Computed values

We ran HSE06 hybrid DFT on a (10-10) slab of magnesium lanthanum palladium germanide (MgLaPd2Ge2) (space group P-3m1) (7.5 Å film) and found that its calculated energy gap is 0.00 eV.
We ran HSE06 hybrid DFT on a (10-10) slab of CoPtCu4 intermetallic (space group P-3m1) (4.5 Å film) and found that its calculated energy gap is 0.00 eV.
We ran r²SCAN+SOC on a (10-11) slab of sodium thorium arsenide (Na2ThAs2) (space group P-3m1) (6.9 Å film) and found that its calculated energy gap is 0.57 eV.
When HfAl2Ga intermetallic (space group F222) is calculated with GGA-PBEsol, the calculated energy gap is 0.00 eV.
Experimentally, bulk GaAs0.5Sb0.5 (alloy, F-43m) has a band gap of 0.81 eV. When a (0 1 0) slab of ordered GaAs0.5Sb0.5 (space group Pmn2_1) (16.7 Å film) is calculated with HSE06 hybrid DFT, the calculated energy gap is 0.95 eV.
We ran GGA-PBEsol on the (10-11) surface of Co2Al3 (space group R-3m) (9.4 Å film) and found that its calculated energy gap is 0.00 eV.
We ran HSE06@PBE on Zn3SSeTe (space group Imm2) and found that its calculated energy gap is 1.99 eV.
We ran r2SCAN meta-GGA on a (1 1 0) slab of scandium telluride (ScTe) (space group P4/nmm) (11.3 Å film) and found that its calculated energy gap is 0.00 eV.
We ran HSE06 hybrid DFT on a (11-20) slab of yttrium copper phosphide (YCu3P2) (space group P-3m1) (3.9 Å film) and found that its calculated energy gap is 0.90 eV.
We ran HSEsol on a (11-20) slab of NiAg2Cu4 intermetallic (space group R3m) (5.3 Å film) and found that its calculated energy gap is 0.00 eV.
We ran HSE06 hybrid DFT on Rh2AgZn3 intermetallic (space group Cmmm) and found that its calculated energy gap is 0.00 eV.
We ran PBEsol+D3 on a (1 1 0) slab of sodium silver carbide (NaAgC2) (space group P4/mmm) (7.9 Å film) and found that its calculated energy gap is 1.93 eV.